Crystal, Symmetry, Theory, m*_DOS (electrons) [m_0], Conduction-band effective DOS at room temperature [cm⁻³], Energy of the next same-spin conduction band above the lowest conduction band [eV], Hole effective mass mh* [m_0], Hole density-of-states effective mass [m_0], Valence-band effective DOS at room temperature [cm⁻³]
GdKPo₂, "R3̄m, No. 166", r²SCAN+rVV10, 1.4, 4.1e+19, 0.01, 0.52, 0.91, 2.2e+19